Calculated properties

BaPdSi [P2$_{1}$3] by r2SCAN + spin-orbit coupling (remark: The undoped crystal's own electrons and holes change the coefficient by 10 μV/K or more up to 10²¹ per cm³ at 300 K, up to 10²¹ at 600 K and up to 10²¹ at 900 K, and the second set's often at heavier doping and lower temperature too. Those values hang on the overlap, and on giving electrons and holes the same relaxation time. HSE06 gives these bands no gap) → S (undoped, 300 K) 8 μV K⁻¹, S (undoped, 600 K) 16 μV K⁻¹, S (undoped, 900 K) 24 μV K⁻¹
hexagonal Na3P [P63/mmc] by r2SCAN + spin-orbit coupling (remark: The undoped crystal's own electrons and holes change the coefficient by 10 μV/K or more up to 10¹⁸ per cm³ at 900 K, and the second set's often at heavier doping and lower temperature too. Those values hang on the gap, and on giving electrons and holes the same relaxation time. r2SCAN usually makes a gap too narrow. HSE06 gives these bands a gap of 1.08 eV) → S (undoped, 600 K) -671 μV K⁻¹, S (undoped, 900 K) -431 μV K⁻¹